Simulation summary

crystal  symmetry  functional  result
MgInSn6  P4/mmm, No. 123  DFT-r2SCAN  g(EF) 0.51 per eV per atom
CaScAuZn  P4mm, No. 99  DFT-r2SCAN  orbital-resolved DOS at EF for Ca 3d (eV⁻¹ per Ca atom) 0.49; orbital-resolved DOS at EF for Sc 3d (eV⁻¹ per Sc atom) 0.84; orbital-resolved DOS at EF for Au 5d (eV⁻¹ per Au atom) 0.060; orbital-resolved DOS at EF for Zn 3d (eV⁻¹ per Zn atom) 0.010